MgCd$_2$Hg$_2$Te$_5$ (C2/m) | PBEsol | formation enthalpy -0.27 eV/atom
Co$_2$ZrSi$_2$ (I4/mmm) | PBEsol+DMFT | largest screened d-shell local moment in the paramagnetic phase 0.120 Bohr magnetons | largest instantaneous d-shell moment m$_{inst}$ 1.354 Bohr magnetons | quasiparticle mass renormalization 1.229
NaHSe (P4/nmm) | HSE06+D3 | volume 21.7 Å3/atom
Sr$_4$GeS$_5$ (I4/m) | PET-MAD-S 1.6 (machine-learned potential) | arithmetic mean of the Voigt and Reuss shear moduli 35.05 GPa | polycrystalline Young's modulus (Hill) 86.13 GPa | C11 113.7 GPa | C12 27.13 GPa | C13 17.26 GPa | C33 125.6 GPa
CaIrIn2 (Cmcm), on the lattice of SrIrIn2 | r2SCAN | calculated energy band gap 0.00 eV
NbPdNO (P4/nmm), on the lattice of NbNiNO | PBEsol+DMFT | largest screened d-shell local moment in the paramagnetic phase 0.012 Bohr magnetons | largest instantaneous d-shell moment m$_{inst}$ 0.677 Bohr magnetons
Ca$_2$N$_2$Br (C2/c), ε$_{biax}$ = -1% in the (010) plane | v2-sregTM (remark: doubtful: the average over energy may be far from the value at the Fermi level itself, and can even change the other way) | D(E) averaged from about 0.2 eV below to about 0.2 eV above E$_F$ 0.374 states/eV per atom
Ta3Cr3C2N4 (P3m1) | PBEsol | volume 9.6 Å3/atom
Y$_2$SbTe (R$\bar{3}$m) | OFR2 | D(E) averaged from about 0.4 eV below to about 0.4 eV above E$_F$ 0.414 states/eV per atom
Au$_5$AgP (P4/mmm) | LDA | formation enthalpy 0.06 eV/atom
Hg3Be2Se4Te (R3m) | HISS | volume 25.1 Å3/atom
Hf2SnS2Se4 (P3m1), at 1 GPa | OFR2 | reciprocal of the direction-averaged inverse hole effective mass 0.285 mₑ